Simulation summary

crystal; space group; system; theory; result
Pt2YGe2; P4/nmm; pressure: 6 GPa; PBEsol; wavenumber of the lowest-lying optical phonon at the Brillouin zone centre (negative if imaginary) 55.53 1/cm
Sn3Mg4S7; Imm2; -; LDA; calculated band gap 0.24 eV
AlScLa2O6; P-6m2; -; r²SCAN; formation energy from the elements -3.19 eV/atom
In5AuLa; P4/mmm; -; PBEsol; "elastic stiffness constant C33 106.1 GPa; elastic stiffness constant C44 23.19 GPa; ν_H 0.311; polycrystalline longitudinal sound velocity 3.421 km s⁻¹; isotropic aggregate V_S 1.790 km s⁻¹; Debye temperature from elastic constants 204.3 K"